DFT results

DFT (PBEsol) gives barium tritelluride in P4̄2₁m (+2.4% uniaxial strain along [100]) a strain energy of 1.649 meV per atom and an applied uniaxial stress (σ > 0 for tension) of 0.652 GPa.